| formula | symmetry | case | functional | result |
|---|---|---|---|---|
| Ge5 Rh10 Sn1 | Pm | (001)-plane biaxial strain: -1.5% | r²SCAN | density of electronic states g(E) within roughly 0.4 eV on either side of the Fermi level 0.508 states/eV per atom; strain energy per atom 5.308 meV per atom; mean in-plane stress σ<sub>∥</sub> (positive = tensile) -3.878 GPa |
| Co1 Ni4 Pt1 Si6 | Pmm2 | - | HLE17 | density of electronic states g(E) within roughly 0.4 eV on either side of the Fermi level 0.263 states/eV per atom |
| Bi2 Li1 Na1 Te4 | Cmmm | - | r²SCAN | density of electronic states g(E) within roughly 0.4 eV on either side of the Fermi level 0.431 states/eV per atom; configurational energy (P2/m ordering taken as zero) 96.83 meV per atom |
| Co2 Ir1 Ni8 | C2/m | -3% uniaxial deformation along [010], cell otherwise fixed | PBEsol | density of electronic states g(E) within roughly 0.4 eV on either side of the Fermi level 1.341 states/eV per atom; spin polarisation in the vicinity of the Fermi level -40.68 %; maximum local spin moment 1.703 Bohr magnetons; strain energy per atom 10.44 meV per atom; uniaxial stress σ (positive in tension) -10.35 GPa |